In2AlAs3 (indium aluminum arsenide) in C2, Hg on the In site (site 3 of 3), 12.5% Hg
functional: r²SCAN
computed largest E_g near the Fermi energy: 0.647 eV
computed E_LUMO − E_HOMO: 0.000 eV